{"formula": "ZrPb3O8", "sg": "C222", "xc": "PBEsol", "effective mass of electrons [m0]": 0.26}
{"formula": "LuRhF6", "sg": "R-3", "xc": "SevenNet-0 (machine-learned potential)", "atomic volume [Å3/atom]": 15.2}
{"formula": "Ca2BeN2", "sg": "I4/mmm", "xc": "PBEsol", "remark": "doubtful", "average high-frequency dielectric constant": 5.676, "long-wavelength index of refraction (isotropic average)": 2.382}
{"formula": "BaBiAsO6", "sg": "P312", "xc": "r²SCAN+D3(BJ)", "static relative permittivity": 11.4}
{"formula": "Rb₂MgSiS₄", "sg": "#121", "xc": "BLYP", "remark": "without LO-TO splitting", "highest optical phonon frequency at Γ [cm-1]": 471}
{"formula": "cadmium zinc selenide CdZn₃Se₄", "sg": "#115", "case": "-0.75% biaxial strain in the (110) plane", "xc": "MS-PBEl", "strain-induced change in total energy [meV/atom]": 1.573, "average in-plane normal stress (+ tensile, − compressive) [GPa]": -0.528}
{"formula": "Ba-Au-Ga compound BaAu₃Ga₂", "sg": "#191", "case": "on the lattice of BaPd3Ga2", "xc": "PBEsol", "electron-phonon resistivity at 300 K [uOhm cm]": 31.5}
{"formula": "Cu3InC", "sg": "Pm-3m", "xc": "PBEsol", "atomic volume [Å3/atom]": 12.6}
{"formula": "B₃P₂N", "sg": "#156", "xc": "PBEsol", "Debye temperature from elastic constants [K]": 1044}
{"formula": "Nb-Au compound NbAu₄", "sg": "#87", "xc": "HSEsol", "bulk modulus [GPa]": 196}
{"formula": "cesium lithium sulfide CsLiS₂", "sg": "#44", "xc": "GAM", "enthalpy of formation [eV/atom]": -0.73}
{"formula": "SrIrCuZn", "sg": "R3m", "xc": "HSE06", "lowest ω_opt(Γ) (< 0 if imaginary) [cm-1]": 65.80}
{"formula": "Au-In compound AuIn", "sg": "#141", "xc": "PET-MAD-S 1.6 (machine-learned potential)", "lowest ω_opt(Γ) (< 0 if imaginary) [cm-1]": 23.19}
{"formula": "HfAsN", "sg": "#129", "xc": "PET-MAD-S 1.6 (machine-learned potential)", "remark": "without LO-TO splitting", "highest optical phonon frequency at Γ [cm-1]": 667}
{"formula": "Ba3Ca2As4", "sg": "C2/m", "xc": "r2SCAN", "remark": "doubtful: the gap is so narrow that the bands may be crossed or inverted", "theoretical direct band gap [eV]": 0.094}
{"formula": "Mn-Pt-Cu compound MnPtCu₂", "sg": "#139", "xc": "PBEsol+DMFT", "largest persistent d-electron local moment in the paramagnet [μB]": 3.787, "largest instantaneous d-shell magnetic moment [μB]": 3.900}